Simulation summary

Q: What does OFR2 give for Ti2RuFe2IrZnGa (I2_12_12_1, #24)?
A: The net magnetization is 0.21 Bohr magnetons per atom.

Task: estimate the r2SCAN meta-GGA result for a N_P center in B8 aluminum phosphide (substituted fraction x = 1/24).
Answer: a 3.572 Å, c-axis lattice parameter 5.705 Å, average distance from the dopant site to its 6 nearest neighbors 2.347 Å and change in cell volume per atom -0.817 %

Task: estimate the HISS result for Ti2Cr2AlC3 MAX phase.
Answer: DOS within ~0.4 eV of E_F 0.158 states/eV per atom, spin polarization near the Fermi level 1.46 % and maximum local spin moment 2.564 μB

Task: estimate the vdW-DF2 result for a neutral Va_S center (site 3 of 6) in CdZn7S6Te2 (P3m1, #156) (48-atom cell, chemical potentials of the pure elements) (remark: doubtful: it includes the strain energy of another functional's geometry).
Answer: ΔE_f 2.98 eV

Q: What does r2SCAN meta-GGA give for a Cu_Ag center (6-fold site) in LaAg5 (P6/mmm, #191) (substituted fraction x = 1/30)?
A: The energy of substitution is 0.24 eV.

Task: estimate the r2SCAN meta-GGA result for a (110) film of MgY2Ag (about 10 Å thick, with Cu for the outermost Ag).
Answer: DOS within ~0.2 eV of E_F 0.948 states/eV per atom

Task: estimate the r2SCAN meta-GGA result for a Mg_In center in Cu4In (C2/c, #15) (substituted fraction x = 1/6).
Answer: a 6.647 Å, b 12.45 Å, c-axis lattice parameter 4.074 Å, average distance from the dopant site to its 13 nearest neighbors 2.719 Å and change in cell volume per atom -0.751 %

Task: estimate the LDA+SOC result for the CeRh2Ge2(100) surface (I4/mmm, #139) (film 6.2 angstroms in thickness).
Answer: net magnetization 0.14 Bohr magnetons per atom

Q: What does r2SCAN meta-GGA give for Mo5Ag (P2/m)?
A: The mean atomic volume is 15.9 Å3/atom.

Q: What does HSE06 hybrid DFT give for C substituting for N in Li2UN2 (P-3m1) (1 in 18)?
A: The DOS within ~0.4 eV of E_F is 0.063 states/eV per atom, the spin polarization near the Fermi level is 99.70 %, the total spin moment per cell is 17 μB and the maximum local spin moment is 1.575 μB.

Q: What does PBEsol0 give for SrCaGeO4 (Cmcm) (remark: doubtful: it includes the strain energy of another functional's geometry)?
A: The ΔH_mix relative to Ca2GeO4 (I4/mmm) and Sr2GeO4 (I4/mmm) is 14.05 meV atom⁻¹.

Task: estimate the MS2 result for the AcHO2(100) surface (P2_1, #4) (film 4.2 angstroms in thickness).
Answer: CBM depth below vacuum 1.36 eV

Task: estimate the HSE06 hybrid DFT result for ZnAlInSiN4 (I-4, #82).
Answer: density 5.290 g/cm3, mean nearest-neighbour distance 1.859 Å, avg. distance from Al to its 4 NNs 1.882 Å and avg. distance from In to its 4 NNs 2.129 Å

Task: estimate the DFT-LDA result for a neutral Va_Te center (site 1 of 2) in Sc6Ge2PTe3 (C2/m, #12) (36-atom supercell).
Answer: DOS within ~0.4 eV of E_F 0.387 states/eV per atom

Task: estimate the r2SCAN meta-GGA result for a neutral Ga_Zr center in ZrNbGa (P4/nmm, #129) (24-atom supercell).
Answer: DOS within ~0.4 eV of E_F 0.685 states/eV per atom

Task: estimate the DD-RSH-CAM result for As substituting for Ge (site 3 of 3) in CaGe2O5 (P-1) (1 in 8).
Answer: calculated electronic gap between occupied and empty levels 2.836 eV, total spin moment per cell 1 μB and maximum local spin moment 0.303 μB